{"formula": "tetragonal Ta2Ge", "sg": "I4/mcm", "xc": "PET-OMat-S (machine-learned potential)", "volume [Å³ per atom]": 17.0}
{"formula": "tetragonal Y2Pd4ZnSi3", "sg": "P-4m2", "case": "Cd on the Zn site, substitution level 1/4", "xc": "r²SCAN+SOC", "density of states within about 0.4 eV of the Fermi level [states/eV per atom]": 0.508}
{"formula": "Cs2PtCl2Br2", "sg": "Pmm2", "case": "neutral Pt-on-Br antisite, 28-atom cell", "xc": "LDA", "remark": "doubtful", "calculated widest gap near the Fermi level [eV]": 1.147}
{"formula": "orthorhombic Fe2Co2Pd4AsP3", "sg": "Fmm2", "xc": "r²SCAN", "transverse speed of sound in a polycrystal [km/s]": 2.560, "elastic Debye temperature [K]": 366.1}